According to ωB97X-D3(BJ), the gas-phase reaction CoCp(CO)2 + Si(OCH3)(OSiH3)3 → Co(CH3O)(CO)2 + Si(OSiH3)3(cyclo[CHCHCHCHCH]) (second reactant: a molecular model of a methoxy group; surface modeled: silica) has a transition-state entropy at 298 K and 1 bar relative to the separated reactants, triplet path, step 1 of 2 of -231.0 J/(mol K) and a zero-point vibrational energy contribution to the TS enthalpy for step 1 of 2 relative to the separated reactants, triplet path of -2.7 kJ mol⁻¹.

According to ωB97X-D3(BJ) (ωB97X-V for some structures), the gas-phase ligand exchange MoO2(acac)2 + BH3 → MoH(O)2(acac) + BH2OC(CH3)(CHC(CH3)(O)) (acac: acetylacetonate) has a TS entropy at 298 K and 1 bar relative to separated reactants (singlet pathway, step 1 of 2) of -164.6 J/(mol K) and a ΔZPE‡ relative to separated reactants (singlet path, step 1 of 2) of 14.7 kJ mol⁻¹.

According to ωB97X-D3(BJ), the gas-phase ligand exchange PtH(CH3)2Cp + AlH3 → PtH2(CH3)Cp + AlH2(CH3) has a TS entropy at 298 K and 1 bar relative to separated reactants (singlet pathway, step 1 of 2) of -162.4 J/(mol K) and a ΔZPE‡ relative to separated reactants (singlet path, step 1 of 2) of 7.9 kJ mol⁻¹.

At the ωB97X-D3(BJ) level, the vapor-phase conversion of HfI4 and BCl3 into HfClI3 and BCl2I by exchange of ligands shows a TS entropy at 298 K and 1 bar relative to separated reactants (singlet pathway, step 2 of 2) of -156.1 J/(mol K) and a ΔZPE‡ relative to separated reactants (singlet path, step 2 of 2) of -0.4 kJ mol⁻¹.

At the ωB97X-D3(BJ) (ωB97X-V for some structures) level, the gas-phase ligand exchange Ru(acac)2(CO)2 + AlCl3 → Ru(acac)Cl(CO)2 + Al(acac)Cl2 (acac: acetylacetonate) shows a TS entropy at 298 K and 1 bar relative to separated reactants (singlet pathway, step 1 of 2) of -186.9 J/(mol K) and a ΔZPE‡ relative to separated reactants (singlet path, step 1 of 2) of 0.3 kJ mol⁻¹.

At the ωB97X-D3(BJ) level, the gas-phase reaction Ru(EtCp)(dmpd) + Si(NH2)4 → Ru(EtCp)(NH2) + Si(NH2)3(CH(C(CH2)(CH3))2) (second reactant: a molecular model of an amino group; surface modeled: silicon nitride; dmpd: 2,4-dimethylpentadienyl) (remark: another of the model's groups binds in the highest saddle, which may lie too low) shows a TS entropy at 298 K and 1 bar relative to separated reactants (singlet pathway, step 1 of 2) of -197.1 J/(mol K) and a ΔZPE‡ relative to separated reactants (singlet path, step 1 of 2) of 7.0 kJ mol⁻¹.

At the ωB97X-D3(BJ) level, the gas-phase ligand exchange Ir(acac)3 + BH3 → IrH(acac)2 + BH2OC(CH3)(CHC(CH3)(O)) (acac: acetylacetonate) shows a TS entropy at 298 K and 1 bar relative to separated reactants (singlet pathway, step 1 of 2) of -148.7 J/(mol K) and a ΔZPE‡ relative to separated reactants (singlet path, step 1 of 2) of 12.6 kJ mol⁻¹.

According to ωB97X-D3(BJ), the gas-phase ligand exchange Co(EtCp)2 + AlH3 → CoH(EtCp) + AlH2(EtCp) has a transition-state entropy at 298 K and 1 bar (relative to the separated reactants, doublet path, step 1 of 2) of -156.2 J/(mol K) and a zero-point contribution to the transition-state enthalpy (relative to the separated reactants, doublet path, step 1 of 2) of 7.9 kJ/mol.

According to ωB97X-D3(BJ), the gas-phase reaction Ru(C2H5)Cp(CO)2 + Si(O)(OSiH3)2 → Ru(OSi(OSiH3)2(CH2CH3))Cp(CO)2 (second reactant: a molecular model of a silanone, which is an Si=O; surface modeled: silica) has a TS entropy at 298 K and 1 bar relative to separated reactants (singlet pathway, step 1 of 2) of -214.4 J/(mol K) and a ΔZPE‡ relative to separated reactants (singlet path, step 1 of 2) of 2.9 kJ mol⁻¹.

At the ωB97X-D3(BJ) level, the gas-phase silylation Cu(dmap)2 + SiH2Cl2 → Cu(SiHCl2)(dmap) + Hdmap (Hdmap: 1-dimethylamino-2-propanol, dmap: 1-dimethylamino-2-propoxide) shows a transition-state entropy at 298 K and 1 bar (relative to the separated reactants, doublet path, step 2 of 2) of -189.0 J/(mol K) and a zero-point contribution to the transition-state enthalpy (relative to the separated reactants, doublet path, step 2 of 2) of 11.0 kJ/mol.

At the ωB97X-D3(BJ) level, the gas-phase oxygen transfer Ir(EtCp)(CO) + N2O → IrO(EtCp)(CO) + N2 shows a TS entropy at 298 K and 1 bar relative to separated reactants (singlet pathway, step 2 of 2) of -180.1 J/(mol K) and a ΔZPE‡ relative to separated reactants (singlet path, step 2 of 2) of 1.2 kJ mol⁻¹.

According to ωB97X-D3(BJ) (ωB97X-V for some structures), the gas-phase ligand exchange ReCl5 + BH3 → ReHCl4 + BH2Cl has a transition-state entropy at 298 K and 1 bar relative to the separated reactants, triplet path, step 1 of 2 of -115.1 J/(mol K) and a zero-point vibrational energy contribution to the TS enthalpy for step 1 of 2 relative to the separated reactants, triplet path of 6.5 kJ mol⁻¹.

At the ωB97X-D3(BJ) level, the protonolysis channel of the gas-phase TaI5 + (CH3)2NNH2 reaction leading to Ta(CH3N(CH3)NH)I4 + HI shows a TS entropy at 298 K and 1 bar relative to separated reactants (singlet pathway, step 1 of 2) of -191.6 J/(mol K) and a ΔZPE‡ relative to separated reactants (singlet path, step 1 of 2) of 2.7 kJ mol⁻¹.

At the ωB97X-D3(BJ) level, the gas-phase ligand exchange Ni(acac)2 + SiH3N(CH3)2 → Ni(N(CH3)2)(acac) + SiH3OC(CH3)(CHC(CH3)(O)) (acac: acetylacetonate) (remark: a ground state's spin is unsure) shows a transition-state entropy at 298 K and 1 bar relative to the separated reactants, triplet path, step 1 of 2 of -227.1 J/(mol K) and a zero-point vibrational energy contribution to the TS enthalpy for step 1 of 2 relative to the separated reactants, triplet path of 8.1 kJ mol⁻¹.